First-principles data

The point defect Bi$_{S}$ (site 3 of 3) in cadmium sulphide (CdS) [#160] (on 1 of 12 sublattice sites) was studied in PBEsol, where its ΔE$_{sub}$ equals 2.87 eV.

Within r2SCAN, a (110) film of LaNi3Zn2 (about 12 Å thick (on the ordered crystal's own axes), with Cu for the outermost Ni) is found to have a density of states within about 0.2 eV of the Fermi energy of 0.454 states/eV per atom.